Simulation summary

HISS gives the (11-20) face of Sc2AsSe [R-3m] (3.8 Å thick) a near-Fermi-level density of states (DOS, window half-width ≈ 0.2 eV) of 0.563 states/eV per atom.
HSE06 hybrid DFT predicts that the (100) face of TaMo10 [C2/m] (11.2 Å thick) (remark: doubtful: it includes the strain energy of another functional's geometry) has a surface energy of 3.63 J m-2.